DFT results

PBEsol ΔSCF on r2SCAN+rVV10 geometries run on bare Mo(110), surface Mo atom (bonded to 10 Mo, and to C of the adsorbate; 0.1 Å above the adsorbate-free surface's top heavy atom; one of 2 alike) beside reacted CO2 (split into O (on Mo) and CO (on Mo)), coverage 0.89 per nm² (remark: other products may be lower) finished: core-level Mo 3d5/2 binding energy (from the Fermi level, calibrated to one measured line) = 227.73 eV, core-level Mo 3d5/2 binding-energy shift (relative to the substrate's own line) = -0.17 eV